Calculated properties

Within r2SCAN meta-GGA, WZr₃N₆ [Cmc2₁, #36] is found to have an electron effective mass of 0.95 m_e.

CdNa₂Br₄ [Cmmm, #65] (-2.25% uniaxial strain along [001], other dimensions held) was studied in HSE06 hybrid DFT, where its electron effective mass equals 0.37 m_e.

In₂ScYN₄ [R3m, #160] (+2% biaxial strain in the (0001) plane) was studied in r2SCAN meta-GGA, where its electron effective mass equals 0.24 m_e.

Within r2SCAN meta-GGA, Cd₂PbSSe₂ [Cm, #8] is found to have an electron effective mass of 0.72 m_e.